First-principles data

| Formula | Symmetry | Case | Theory | Remark | Defect formation energy [eV] |
|---|---|---|---|---|---|
| CuNiCr4Se8 | F-43m | point defect Va_Cr⁰, Cr-rich | r²SCAN | ends as Ni on Cr's site, 4.3 Å from a vacancy of Ni | 2.39 |
| SnSb2Te4 | R-3m | point defect Va_Sb⁰, Sb-rich | r²SCAN+rVV10 | ends as Sn on Sb's site, 4.6 Å from a vacancy of Sn | -0.03 |
| SrAuSi3 | I4mm | point defect Va_Au⁰, Au-rich | r²SCAN | ends as Si on Au's site beside a vacancy of Si | 1.64 |
| Mg2RhPd | Fm-3m | point defect Va_Pd⁰, Pd-rich | r²SCAN | ends as Rh on Pd's site beside a vacancy of Rh | 1.60 |
| Cu5Sn2S7 | C2 | point defect Va_Sn⁰, Sn-rich | r²SCAN | ends as Cu on Sn's site beside a vacancy of Cu | 2.27 |
| Ba2GaGeN | P21/m | neutral Ga vacancy, Ga-rich | r²SCAN+rVV10 | ends as Ge on Ga's site beside a vacancy of Ge | 2.09 |
| CrNb3S6 | P6322 | point defect Va_Nb⁰, site 4f at 1/3 2/3 0.5, Nb-rich | r²SCAN | ends as Cr on Nb's site, 4.5 Å from a vacancy of Cr | 3.80 |
| Ti5Al2C3 MAX phase | - | point defect Va_Ti⁰, site 6c at 0 0 0.28, Ti-rich | r²SCAN | ends as Al on Ti's site beside a vacancy of Al | 4.45 |